Computed values

[r²SCAN+rVV10] bare m-HfO₂(1̄11), band of the antisymmetric Hf-O stretch of O bonded to four Hf (one mode per cell) at the reacting site after the step HfCl3* → HfCl2* + Cl* (earlier: HfCl4 dissociates at its bond to Cl), 1.3 nm² per periodic cell (remark: not checked against measurements; the product may have lower forms; less sure, as it couples to atoms that were held): infrared intensity (per cell, field normal to the surface) = 21 km/mol
[ωB97M-V/C-PCM//B3LYP-D4] the aqueous cleavage of the Sc-O bond of Sc(OH)2(H2O)-OSc(OH)2(H2O) (a cluster model of Sc2O3) by OH⁻, 3 further explicit waters, etchant at 1 mol/L, hydrolysis (remark: this method missed its lab check; includes the metal's uptake of water; the metal may hold too few waters; forms with a further bridge, which can be much lower, were left out): Gibbs energy of the product complex relative to the separated reactants (25 °C) = -96.4 kJ/mol
[HISS] V_W in the near-interface region of amorphous HfO₂ on a WS₂ monolayer, depth 3.1 Å in the WS₂ monolayer from interface 2, 6 S neighbours (remark: one site in one model; one charge is only metastable; the carrier is trapped on other atoms nearby; not converged with the cell's size; the same calculation in HSE06 missed its lab check): transition level above valence band of monolayer WS2 (-3/-4) = 2.50 eV
[DFT-r2SCAN] non-crystalline In₂O₃, O atom (bonded to 3 In; 3.65 Å from the defect) at an O vacancy (charge +2; the missing O was bonded to 3 In; nearest metals In at 2.0 Å, In at 2.1 Å, In at 2.2 Å, In at 3.4 Å and In at 3.6 Å) (remark: not checked against measurements; a learned potential made the glass; without the cell's charged background, about 0.2 eV higher per unit of positive charge; with the core hole its sign may differ): initial-state O 1s binding-energy shift (relative to its element's mean in the defect-free film) = -0.26 eV, initial-state O 1s binding-energy shift (relative to the same atom without the defect) = -0.04 eV
[rev-vdW-DF2//r²SCAN+rVV10] clean InSb(110), neutral Sn atom on In's site, 1.80 nm² cell (remark: r2SCAN+rVV10 missed its lab check): segregation energy from the sixth atomic layer to the top atomic layer (negative if favourable) = -0.33 eV, segregation energy from the sixth atomic layer to the second atomic layer (negative if favourable) = -0.04 eV, segregation energy from the sixth atomic layer to the third atomic layer (negative if favourable) = -0.07 eV, segregation energy from the sixth atomic layer to the fourth atomic layer (negative if favourable) = -0.01 eV
[LDA on r²SCAN+rVV10 geometries] freestanding ZnO thin film with (0001) orientation and 6 cation layers derived from the wurtzite structure (P63mc), 2×2 cell (36 Å²), adsorbed ion pairs at 4 per cell, F⁻ on the positive face, H⁺ on the negative face (remark: not checked against measurements; the relaxation didn't fully converge; unsure, as the film's gap is nearly or fully closed in r2SCAN+rVV10; without spin, though a triplet is lower in r2SCAN+rVV10; includes the effect of the field from its faces' net charge; the bare film is only metastable): energy change from the bare film (per pair of charges put on the faces, taking up HF, negative if favorable) = -0.859 eV
[LC-ωPBE-D3(BJ)/SMD//B3LYP-D4] H₃PO₄-mediated Si–N bond scission in the SiCN model cluster SiF₃-N(CH₃)₂ in water, explicit solvation by 3 further H2O, 1 mol dm⁻³ etchant, by an associative mechanism (remark: this method missed its lab check): Gibbs energy of the product complex relative to the separated reactants (25 °C) = -103.3 kJ/mol
[rev-vdW-DF2] gaseous HgI2, from the crystalline phase in P42/nmc with Z_prim = 2: dipole moment = 0.00 D, lowest harmonic wavenumber = 49 cm-1
[DFT-r2SCAN] amorphous phase of In-Ga-Zn-O with 10:1:1 cation stoichiometry, O atom (bonded to 4 In at 2.13 to 2.28 Å) (the higher in coupling of 2 such), quenched, defect-free, sample ID 6 (remark: such values missed their lab check; a learned potential made the glass): quadrupole coupling C_Q of ¹⁷O = 1.43 MHz, field-gradient asymmetry η = 0.13
[DD-r²SCAN] IGZO (space group P2/m), W(In)–V(Zn) complex, with an ordered cation distribution, In sublattice site surrounded by 6 O at 2.19 Å on average, net spin moment 0 μB when the charge is +1 and 1 μB when it is 0 (remark: such barriers missed their lab check, and real ones can be far lower): classical capture barrier from the configuration-coordinate curves (electron capture at charge +1) = 0.00 eV, Marcus capture barrier (electron capture at charge +1) = 0.00 eV, classical capture barrier from the configuration-coordinate curves (hole capture at charge 0) = 1.52 eV, Marcus capture barrier (hole capture at charge 0) = 1.28 eV
[r²SCAN+rVV10//rev-vdW-DF2] surface reaction SiH₂I₂* → SiH₂I* + I* on silicon-terminated TaSi₂(101̄2) precovered with 7.9 CH₃/nm², slab cell with a surface area of 1.53 nm² (remark: the same calculation in rev-vdW-DF2 missed its lab check on clean surfaces' barriers; the surface itself rearranges; an adsorbed state may be short-lived; the layer rearranges into a higher form than its reference, and a lower one may exist; the layer has a lower arrangement that the search missed; a lower path, on which other bonds change too, may exist; the barrier may be too low, as DFT didn't follow the whole path): reverse activation barrier from the separately adsorbed products = 2.84 eV
[DFT-r2SCAN] diffusion of the interstitial B along the (110) twin boundary in MnP-type NiSi (remark: not checked against measurements; the defect's lowest form includes an antisite, and might come apart; some host atoms leave their sites in the lowest form): migration barrier (along [001]) = 0.76 eV, migration barrier (along [1-10]) = 0.76 eV, migration barrier in the easiest direction minus the bulk's = -0.19 eV, migration barrier in the easiest direction minus the bulk's, plus the segregation energy = -0.75 eV
[DFT-r2SCAN] a-GaZnO (Ga:Zn = 5:1), O atom (bonded to 3 Ga; 3.51 Å from the defect) at interstitial H (charge -1; as H on metal; nearest metals Zn at 1.6 Å, Ga at 1.7 Å, Ga at 3.0 Å, Ga at 3.1 Å and Ga at 3.6 Å) (remark: not checked against measurements; a learned potential made the glass; usually not the lowest form at this charge; without the cell's charged background, about 0.2 eV higher per unit of positive charge; with the core hole its sign may differ): initial-state O 1s binding-energy shift (relative to its element's mean in the defect-free film) = 0.58 eV, initial-state O 1s binding-energy shift (relative to the same atom without the defect) = -0.65 eV
[DD-PBE0 on HSE06 geometries] silicon-I, Au(Si)–Crᵢ complex, charge 0, spin 3/2, about C3v symmetry, nucleus: Si with 4 Si at 2.36 Å, 6.07 Å from the atom with the most spin, mean of 6 alike (remark: may be spin-contaminated; sensitive to the k-mesh; the isotropic part lacks core polarization): isotropic ²⁹Si hyperfine coupling a = 5.03 MHz, axial ²⁹Si hyperfine coupling b (A∥ = a + 2b) = 0.89 MHz
[r²SCAN+rVV10 on rescaled r²SCAN geometries] vanadium disilicide (space group P6₂22), bound S–vacancy pair, with the vacancy on the V site,, S with 6 Si and 1 V neighbors (remark: not checked against measurements): binding energy of interstitial S to the vacancy (positive if they attract, without zero-point energy) = 3.66 eV, binding energy of interstitial S to the vacancy (positive if they attract, with zero-point energy from r2SCAN) = 3.67 eV
[DFT-r2SCAN] amorphous phase of In-Ga-Zn-O with 5:1:3 cation stoichiometry, O atom (bonded to 2 In and 2 Zn; 3.14 Å from the defect) at an O vacancy holding one H (charge +1; as H on metal; the missing O was bonded to 2 In and 2 Zn; nearest metals Zn at 1.9 Å, Zn at 2.0 Å, In at 2.2 Å, In at 2.4 Å and Ga at 3.3 Å) (remark: such values missed their lab check; a learned potential made the glass): quadrupole coupling C_Q of ¹⁷O = 2.43 MHz, field-gradient asymmetry η = 0.56
[harmonic transition-state theory on RPBE//rev-vdW-DF2] the reaction N2H4* → NH2NH* + H* on Mo(321) precovered with 9.0 CO per nm², 1.11 nm² cell (remark: the layer rearranges into a lower form than its reference; the layer has a lower arrangement that the search missed; counts from the reactant's rearranged layer; the search may have missed a lower arrangement of the layer): log10 of the forward rate constant in s⁻¹ (200 °C) = 1.1, log10 of the forward rate constant in s⁻¹ (300 °C) = 3.2, log10 of the forward rate constant in s⁻¹ (400 °C) = 4.7
[LAK on r²SCAN geometries] a-InZnO (In:Zn = 1:5), O atom (bonded to 4 Zn; 3.80 Å from the defect) at interstitial H (charge +1; as a hydroxyl; nearest metals Zn at 2.4 Å, Zn at 2.4 Å, Zn at 2.5 Å, In at 2.7 Å and Zn at 2.7 Å) (remark: such values missed their lab check; a learned potential made the glass; the sign means little, as η is near 1): quadrupole coupling C_Q of ¹⁷O = -1.18 MHz
[r²SCAN with half a core hole] amorphous phase of In-Ga-Zn-O with 1:3:2 cation stoichiometry, O atom (of a hydroxyl; neighbours Ga at 1.88 Å (which has 5 O), Zn at 1.96 Å (4 O); H at 1.002 Å; 1.0 Å from the defect) at interstitial H (charge +1; as a hydroxyl; nearest metals Zn at 2.3 Å, Ga at 2.3 Å, Zn at 2.8 Å, Ga at 2.9 Å and Ga at 3.0 Å), broadened by 1 eV, energy scale aligned to the experimental peak of ZnO (remark: such values missed their lab check; a learned potential made the glass; includes a lasting rearrangement of the glass): onset of the O K-edge absorption (where the cross-section reaches 0.25 Mb) = 534.33 eV, centroid of the O K-edge absorption (over 528 to 548 eV) = 540.21 eV, peak energy of the O K-edge absorption (the only peak) = 540.6 eV
[HSE06-D3(BJ)//r²SCAN+rVV10] amorphous SiO₂ with a surface OH density of 4.1 nm⁻², reaction O-H* + O-Sn(OH)3* → (O)2Sn(OH)2* + H2O (condensation; following O-H* + SnCl4 → O-SnCl3* + HCl and then O-SnCl3* + H2O → O-SnCl2(OH)* + HCl and then O-SnCl2(OH)* + H2O → O-SnCl(OH)2* + HCl and then O-SnCl(OH)2* + H2O → O-Sn(OH)3* + HCl; the grafted Sn is bonded to one O and one OH of the surface), A_cell = 1.45 nm² (remark: one patch of a glass that a learned potential made): lowest unoccupied level of the slab (after the step, with any gaseous product gone, relative to vacuum) = -3.10 eV
[RPBE on rescaled r²SCAN geometries] silver (space group Fm3̄m), Cᵢ center, lowest-energy site, C coordinated by 6 Ag, relative to C in diamond (remark: the same calculation in r2SCAN missed its lab check on heats of solution): solution energy (without zero-point energy) = 4.01 eV
[r²SCAN+rVV10//rev-vdW-DF2] reaction Mo(CO)* → Mo* + CO* on Mo/Si-terminated tetragonal MoSi2(110) (remark: the same calculation in rev-vdW-DF2 missed its lab check): activation barrier from the adsorbed reactant = 0.05 eV
[r²SCAN+rVV10] pristine Rh(111) slab, band of the Co-C stretch of C bonded to Co, O and three Rh (mixed with the symmetric Rh-C stretch of C bonded to Co, O and three Rh; the higher in wavenumber of 2 such; one mode per cell) at the reacting site after the step CoCp(CO)2 → Co(C5H5)(CO)* + CO*, 1.0 nm² per periodic cell (remark: not checked against measurements; the product may have lower forms): infrared intensity (per cell, field normal to the surface) = 12 km/mol
[HSE06 on r²SCAN geometries] amorphous Ga2O3, Ga atom (bonded to 4 O at 1.83 to 1.92 Å) (the lower in coupling of 2 such), defect-free, quenched sample 6 (remark: such values missed their lab check; a learned potential made the glass; the sign means little, as η is near 1): quadrupole coupling C_Q of ⁷¹Ga = -19.1 MHz
[r²SCAN+rVV10] 2-atom Ru cluster on bare C54 TiSi₂, (001) face, putative global minimum, including any reaction with the surface (remark: it reacts with the surface, and a lower structure may well be missing; the thin slab distorts; the surface is metastable, as it has a lower form): net Bader charge on the cluster = -2.64 e, adhesion energy against the free cluster frozen in this shape (positive if bound) = 14.35 eV
[r²SCAN+rVV10] a shorted capacitor of wurtzite AlN (0001) between Pt(111) electrodes, 8 cation planes thick, fcc Pt strained to fit the film, abrupt single-domain model, with 1/3 N added for each outermost cation at its top interface, polarized away from the top interface, at the interface that the polarization points away from (remark: not checked against measurements; an electrode reconstructed): areal density of N-N bonds = 4.0 per nm², shortest length of N-N bonds = 1.41 Å, mean length of N-N bonds = 1.41 Å
[DFT-r2SCAN] monoclinic zirconia, Ge(Zr)–Sr(Zr) complex, in the q = -2 charge state: Bader charge of O (one atom 1.0 Å from the defect's centre) = -1.32 e, Bader charge of O (one atom 2.1 Å from the defect's centre) = -1.31 e, Bader charge of O (one atom 2.3 Å from the defect's centre) = -1.31 e, Bader charge of O (one atom 2.6 Å from the defect's centre) = -1.35 e, Bader charge of Zr (one atom 2.9 Å from the defect's centre) = 2.65 e, Bader charge of Zr (one atom 3.0 Å from the defect's centre) = 2.66 e
[DFT-PBEsol] boundary diffusion of Ti along the commensurate (coincidence) Ir(111)/3C-SiC(111) interface, Si termination, domain-matched at 4:3 surface unit cells, 30° twist, SiC carrying strains of 1.9% and 1.9% (remark: the same calculation in r2SCAN missed its lab check; an idealized interface): migration barrier of the pair of substitutional Ti and a vacancy on Ir sites (along [-101]) = 3.03 eV, migration barrier of the pair of substitutional Ti and a vacancy on Ir sites (along [1-21]) = 3.03 eV
[optB86b-vdW on r²SCAN geometries] HfN (space group Fm-3m), dissolved Be, rich limits set by the pure elements or spontaneous vacancies, ignoring other compounds (remark: the same calculation in r2SCAN missed its lab check): equilibrium activation energy of diffusion by Hf vacancies, from its most stable site (Hf-rich) = 5.86 eV, equilibrium activation energy of diffusion by N vacancies, from its most stable site (Hf-rich) = 3.73 eV, equilibrium activation energy of diffusion by Hf vacancies, from its most stable site (N-rich) = 3.18 eV, equilibrium activation energy of diffusion by N vacancies, from its most stable site (N-rich) = 7.69 eV
[DFT-HSE06] pseudomorphic Al₀.₂₅Ga₀.₇₅N/GaN(0001), Ga atom (bonded to 3 N at 1.93 to 1.94 Å; 2.0 Å from the defect's centre; 6.2 Å into the GaN from the interface at the Ga face (0001) of GaN) at an N vacancy (charge +1; 6.2 Å into the GaN from the interface at the N face (000-1) of GaN) in a stack (remark: one small model of the interface; the alloy is an ordered stand-in): intrinsic-atomic-orbital (IAO) charge of Ga (ground state) = 0.69 e
[RPBE] boron arsenide (space group F4̄3m), (001)[110] shear loading, all other σ_ij = 0 (remark: the same calculation in r2SCAN missed its lab check): ideal shear strength (first peak of the true stress) = 25.8 GPa
[DD-PBE0 on HSE06 geometries] cubic yttrium oxide, Hf(Y)–Zr(Y) complex, charge +1, spin 1/2, on the Y site with 6 O at a mean 2.28 Å and the Y site with 6 O at a mean 2.28 Å, about C1 symmetry, nucleus: Y with 6 O at 2.24 to 2.36 Å, 3.83 Å from the atom with the most spin (remark: hardly checked against measurements for such a metal; the isotropic part lacks core polarization): isotropic ⁸⁹Y hyperfine coupling a = -5.49 MHz, axial ⁸⁹Y hyperfine coupling b (A∥ = a + 2b) = -1.75 MHz